Computed values

Q: What does DFT (PBEsol) give for the silver manganese fluoride Ag3MnF7 (space group Cm)?
A: The energy of formation is -1.6 eV per atom.

Task: estimate the DFT-LDA result for Y3ScGeBiSe2 (space group Pm) (remark: doubtful: it includes the strain energy of another functional's geometry).
Answer: energy of formation -1.4 eV per atom

Task: estimate the DFT (PBEsol) result for MnPtBi2O8 (space group Cmmm).
Answer: energy of formation -1.0 eV per atom

Q: What does PET-OMat-S (machine-learned potential) give for Y4InS3 (space group I4/mmm)?
A: The energy of formation is -1.6 eV per atom.

Task: estimate the SCAN result for the lithium calcium germanide Li2CaGe (space group Fm-3m) (remark: doubtful: it includes the strain energy of another functional's geometry).
Answer: energy of formation -0.4 eV per atom

Task: estimate the r2SCAN+rVV10 result for W4TeS7 (space group R3m).
Answer: energy of formation -0.8 eV per atom

Q: What does r2SCAN+rVV10 give for HfZr2S3Se3 (space group Cm) (remark: doubtful: it includes the strain energy of another functional's geometry)?
A: The energy of formation is -1.7 eV per atom.

Task: estimate the r2SCAN meta-GGA result for PdSi3P4 (space group I-42m).
Answer: energy of formation -0.3 eV per atom